First-principles data

Task: estimate the LDA result for BaAgGaGe2 in I-4m2.
Answer: energy of formation -0.45 eV/atom

Q: What does vdW-DF2 give for WOF3 in Cmcm?
A: The density of states within about 0.2 eV of the Fermi level is 0.825 states/eV per atom.

Q: What does EAM (force field) give for Fe4Ni3Pt3Cu2 in I4/mmm?
A: The volume is 11.8 Å³/atom.

Q: What does PBEsol give for the (001) surface of VGe2O6 in C2/c (5.2 Å film)?
A: The surface energy is 0.95 J/m2.

Task: estimate the HISS result for the ZrTiCoPd(110) surface in P4mm (t_film = 8.3 Å).
Answer: work function 3.81 eV

Task: estimate the HSE06 result for a substitutional Sn impurity at the Pb site (Sn_Pb) (site 3 of 4) in Pb8S6SeTe in P2/m (1-in-16 replacement) (remark: doubtful: it includes the strain energy of another functional's geometry).
Answer: substitution energy 0.45 eV

Q: What does HSE06 give for a neutral Sb vacancy (V_Sb) (next to 3 Sn) in BaGaSnSb3 in P2_1/m (24-atom supercell)?
A: The density of states within about 0.4 eV of the Fermi level is 0.223 states/eV per atom.

Task: estimate the r²SCAN result for Ti4N4SO in Cm.
Answer: mean electronic relative permittivity 6.380 and long-wavelength refractive index (mean over directions) 2.526